Calculated properties

Calculations on Vac_{O}–N_{O} in HfZrO4 (space group Pc) (an ordered alloy, in its lowest form at each charge) with DFT-HSE06 (remark: the supercell may bias an open shell's anisotropy; its two charges lie on unlike sites or axes; not checked against measurements) yield a thermodynamic transition level ε(0/-1) relative to the valence band maximum at a hydrostatic volumetric strain of -1.5% of 4.094 eV, a thermodynamic transition level ε(0/-1) relative to the valence band maximum at a hydrostatic volumetric strain of +1.5% of 4.084 eV, a (0/-1) charge transition level above the VBM at -2% biaxial strain in the (001) plane of 4.220 eV, a (0/-1) charge transition level above the VBM at -1% strain under uniaxial stress along [100] of 4.085 eV and a (0/-1) charge transition level above the VBM at +1% strain under uniaxial stress along [100] of 4.089 eV.
With DFT-HSE06, we obtain for the Ir_{Al} defect in alpha-Al2O3 (space group R-3c) (in its lowest form at each charge) (remark: the supercell may bias an open shell's anisotropy; not checked against measurements) a thermodynamic transition level ε(+1/0) relative to the valence band maximum at a hydrostatic volumetric strain of -1.5% of 2.383 eV, a thermodynamic transition level ε(+1/0) relative to the valence band maximum at a hydrostatic volumetric strain of +1.5% of 2.381 eV, a (+1/0) charge transition level above the VBM at -2% biaxial strain in the (001) plane of 2.325 eV, a (+1/0) charge transition level above the VBM at +2% biaxial strain in the (001) plane of 2.208 eV, an ε(+1/0) − E_VBM for the lowest-energy orientation under [100] uniaxial stress at -1% strain of 2.375 eV and an ε(+1/0) − E_VBM for the lowest-energy orientation under [100] uniaxial stress at +1% strain of 2.357 eV.
Calculations on the Co_{Ga} defect in wurtzite GaN (in its lowest form at each charge) with DFT-HSE06 (remark: not checked against measurements) yield a thermodynamic transition level ε(+1/0) relative to the valence band maximum at a hydrostatic volumetric strain of -1.5% of 0.105 eV, a thermodynamic transition level ε(+1/0) relative to the valence band maximum at a hydrostatic volumetric strain of +1.5% of 0.100 eV, a (+1/0) charge transition level above the VBM at -2% biaxial strain in the (001) plane of 0.048 eV, a (+1/0) charge transition level above the VBM at +2% biaxial strain in the (001) plane of 0.021 eV, an ε(+1/0) − E_VBM for the lowest-energy orientation under [100] uniaxial stress at -1% strain of 0.048 eV and an ε(+1/0) − E_VBM for the lowest-energy orientation under [100] uniaxial stress at +1% strain of 0.071 eV.
With DFT-HSE06, we obtain for Vac_{Mg}–Li_{Mg} in rocksalt MgO (in its lowest form at each charge) (remark: the supercell may bias an open shell's anisotropy; not checked against measurements) a thermodynamic transition level ε(0/-1) relative to the valence band maximum at a hydrostatic volumetric strain of -1.5% of 1.219 eV, a thermodynamic transition level ε(0/-1) relative to the valence band maximum at a hydrostatic volumetric strain of +1.5% of 1.286 eV, a thermodynamic transition level 0/-1 above the valence band edge for -2% biaxial strain on (001), in the most stable defect orientation of 1.267 eV, an ε(0/-1) − E_VBM for the lowest-energy orientation under [110] uniaxial stress at -1% strain of 1.266 eV and an ε(0/-1) − E_VBM for the lowest-energy orientation under [110] uniaxial stress at +1% strain of 1.225 eV.
With DFT-HSE06, we obtain for the Al_{N} defect in w-AlN (in its lowest form at each charge) (remark: not checked against measurements) a thermodynamic transition level ε(0/-1) relative to the valence band maximum at a hydrostatic volumetric strain of -1.5% of 4.084 eV, a thermodynamic transition level ε(0/-1) relative to the valence band maximum at a hydrostatic volumetric strain of +1.5% of 4.009 eV, a (0/-1) charge transition level above the VBM at -2% biaxial strain in the (001) plane of 4.409 eV, an ε(0/-1) − E_VBM for the lowest-energy orientation under [100] uniaxial stress at -1% strain of 4.062 eV and an ε(0/-1) − E_VBM for the lowest-energy orientation under [100] uniaxial stress at +1% strain of 3.942 eV.
With DFT-HSE06, we obtain for a Zn dopant on a B site in BN (space group F$\bar{4}$3m, #216) (lowest-energy configuration for each charge state) (remark: not checked against measurements) a thermodynamic transition level ε(0/-1) relative to the valence band maximum at a hydrostatic volumetric strain of -1.5% of 0.851 eV, a thermodynamic transition level ε(0/-1) relative to the valence band maximum at a hydrostatic volumetric strain of +1.5% of 0.821 eV, a thermodynamic transition level 0/-1 above the valence band edge for -2% biaxial strain on (001), in the most stable defect orientation of 0.831 eV, a thermodynamic transition level 0/-1 above the valence band edge for +2% biaxial strain on (001), in the most stable defect orientation of 0.697 eV, an ε(0/-1) − E_VBM for the lowest-energy orientation under [110] uniaxial stress at -1% strain of 0.834 eV and an ε(0/-1) − E_VBM for the lowest-energy orientation under [110] uniaxial stress at +1% strain of 0.808 eV.
With DFT-HSE06, we obtain for B on C's site next to Si on C's site in C (space group Fd-3m) (in its lowest form at each charge) (remark: the pair may not be bound) a thermodynamic transition level ε(0/-1) relative to the valence band maximum at a hydrostatic volumetric strain of -1.5% of 1.540 eV, a thermodynamic transition level ε(0/-1) relative to the valence band maximum at a hydrostatic volumetric strain of +1.5% of 1.505 eV, a thermodynamic transition level 0/-1 above the valence band edge for -2% biaxial strain on (001), in the most stable defect orientation of 1.447 eV, a thermodynamic transition level 0/-1 above the valence band edge for +2% biaxial strain on (001), in the most stable defect orientation of 1.252 eV, an ε(0/-1) − E_VBM for the lowest-energy orientation under [110] uniaxial stress at -1% strain of 1.523 eV and an ε(0/-1) − E_VBM for the lowest-energy orientation under [110] uniaxial stress at +1% strain of 1.484 eV.
Calculations on the Ti_{Hf} defect in HfO2 (space group Pca21) (in its lowest form at each charge) with DFT-HSE06 (remark: the supercell may bias an open shell's anisotropy; not checked against measurements) yield a thermodynamic transition level ε(-1/-2) relative to the valence band maximum at a hydrostatic volumetric strain of -1.5% of 5.312 eV, a thermodynamic transition level ε(-1/-2) relative to the valence band maximum at a hydrostatic volumetric strain of +1.5% of 5.099 eV, a (-1/-2) charge transition level above the VBM at -2% biaxial strain in the (001) plane of 5.357 eV, a (-1/-2) charge transition level above the VBM at +2% biaxial strain in the (001) plane of 5.051 eV, a (-1/-2) charge transition level above the VBM at -1% strain under uniaxial stress along [100] of 5.196 eV and a (-1/-2) charge transition level above the VBM at +1% strain under uniaxial stress along [100] of 5.208 eV.
With DFT-HSE06, we obtain for Co on Zr's site in monoclinic ZrO2 (space group P21/c) (in its lowest form at each charge) (remark: the supercell may bias an open shell's anisotropy; not checked against measurements) a thermodynamic transition level ε(-1/-2) relative to the valence band maximum at a hydrostatic volumetric strain of -1.5% of 2.177 eV, a thermodynamic transition level ε(-1/-2) relative to the valence band maximum at a hydrostatic volumetric strain of +1.5% of 2.035 eV, a (-1/-2) charge transition level above the VBM at -2% biaxial strain in the (001) plane of 2.418 eV, a (-1/-2) charge transition level above the VBM at +2% biaxial strain in the (001) plane of 1.858 eV, a (-1/-2) charge transition level above the VBM at -1% strain under uniaxial stress along [100] of 2.171 eV and a (-1/-2) charge transition level above the VBM at +1% strain under uniaxial stress along [100] of 2.023 eV.
With DFT-HSE06, we obtain for the Vac_{O} defect in rutile SnO2 (space group P42/mnm) (in its lowest form at each charge) (remark: the supercell may bias an open shell's anisotropy; not checked against measurements) a thermodynamic transition level ε(+2/+1) relative to the valence band maximum at a hydrostatic volumetric strain of -1.5% of 2.427 eV, a thermodynamic transition level ε(+2/+1) relative to the valence band maximum at a hydrostatic volumetric strain of +1.5% of 2.415 eV, a (+2/+1) charge transition level above the VBM at +2% biaxial strain in the (001) plane of 2.340 eV, a (+2/+1) charge transition level above the VBM at -1% strain under uniaxial stress along [100] of 2.436 eV and a (+2/+1) charge transition level above the VBM at +1% strain under uniaxial stress along [100] of 2.416 eV.
With DFT-HSE06, we obtain for a vacancy of As next to interstitial H in zinc-blende GaAs (space group F-43m) (in its lowest form at each charge) a thermodynamic transition level ε(+2/0) relative to the valence band maximum at a hydrostatic volumetric strain of -1.5% of 0.526 eV, a thermodynamic transition level ε(+2/0) relative to the valence band maximum at a hydrostatic volumetric strain of +1.5% of 0.676 eV, a thermodynamic transition level +2/0 above the valence band edge for +2% biaxial strain on (001), in the most stable defect orientation of 0.530 eV, an ε(+2/0) − E_VBM for the lowest-energy orientation under [110] uniaxial stress at -1% strain of 0.462 eV and an ε(+2/0) − E_VBM for the lowest-energy orientation under [110] uniaxial stress at +1% strain of 0.578 eV.
With DFT-HSE06, we obtain for O_{i}–H_{i} in monoclinic Ga2O3 (in its lowest form at each charge) (remark: the pair may not be bound; the supercell may bias an open shell's anisotropy; not checked against measurements) a thermodynamic transition level ε(+2/+1) relative to the valence band maximum at a hydrostatic volumetric strain of -1.5% of 0.863 eV, a thermodynamic transition level ε(+2/+1) relative to the valence band maximum at a hydrostatic volumetric strain of +1.5% of 0.912 eV, a (+2/+1) charge transition level above the VBM at -2% biaxial strain in the (001) plane of 0.876 eV, a (+2/+1) charge transition level above the VBM at +2% biaxial strain in the (001) plane of 0.772 eV, a (+2/+1) charge transition level above the VBM at -1% strain under uniaxial stress along [100] of 0.870 eV and a (+2/+1) charge transition level above the VBM at +1% strain under uniaxial stress along [100] of 0.897 eV.